Formula	Space group	Case	Theory	Remark	Result
gaseous TiF2Cl	-	name: chlorodifluorotitanium	binary-encounter-Bethe (BEB) theory on G0W0 levels//ωB97X-D3(BJ)	not checked against measurements	total electron-impact ionization cross section at 70 eV 8.72 Å²; total electron-impact ionization cross section at 100 eV 8.88 Å²; total electron-impact ionization cross section at 200 eV 7.60 Å²; total electron-impact ionization cross section at 500 eV 4.77 Å²; total electron-impact ionization cross section at 1000 eV 2.98 Å²
initially bare α-quartz SiO2(0001), closed by siloxane bridges, after replacing 7.0 O per nm² by 2 Cl each	-	1.44 nm² cell	r²SCAN+rVV10	a rebuilt layer, which a real surface needn't reach	shift of the vacuum level from the unmodified surface (against the potential deep in the slab) 0.09 eV
isolated Ti adatom on W(100)	-	-	transition-state theory on PBEsol with r²SCAN+rVV10's prefactor	the same calculation in r2SCAN+rVV10 missed its lab check on barriers	rate per path of hopping in the second easiest direction (25 °C) 2.4e-08 s⁻¹; rate per path of hopping in the second easiest direction (100 °C) 0.00028 s⁻¹; rate per path of hopping in the second easiest direction (250 °C) 12 s⁻¹; rate per path of hopping in the second easiest direction (400 °C) 4500 s⁻¹
Ru (ruthenium)	Fm-3m	in uniaxial strain normal to (111), lateral lattice held	r²SCAN	run without spin, though a magnetic state lies lower at the highest stress	volume change (at 1.2% tensile strain) 1.2 %; volume change (at 3% tensile strain) 3.0 %
H-saturated Si(001)-(2×1) with in-plane strain ε_xx = ε_yy = −3.0%	-	neutral Al atom on Si's site, 2.22 nm² cell	r²SCAN+rVV10	its k-points omit Γ, so the gap may be too wide	highest occupied level of the slab (with Al in the top atomic layer, without that site's H, relative to vacuum) -4.80 eV; lowest unoccupied level of the slab (with Al in the top atomic layer, without that site's H, relative to vacuum) -3.69 eV
amorphous Ga-Zn oxide (Ga:Zn = 2:1)	-	Zn atom (bonded to 4 O at 1.93 to 2.11 Å), defect-free, quenched sample 3	LAK on r²SCAN geometries	such values missed their lab check; a learned potential made the glass	quadrupole coupling C_Q of ⁶⁷Zn 50.6 MHz
gaseous CrO2(OEt)2	-	name: diethoxodioxochromium	ωB97M-V without VV10//ωB97X-D3(BJ)	not checked against measurements	mean static electronic polarizability 14.8 Å³
CH3CHCH2* → CH2CHCH2* + H* elementary reaction on Si-terminated IrSi ((011) facet, axes b < a < c) with an Si precoverage of 15.3 per nm²	-	1.57 nm² cell	harmonic transition-state theory on optB88-vdW//rev-vdW-DF2	the same calculation in rev-vdW-DF2 missed its lab check on clean surfaces' barriers; the barrier may be too high, as the path starts above the reactants' lowest state; the layer is metastable	log10 of the reaction probability per collision from the gas (300 °C) -2.0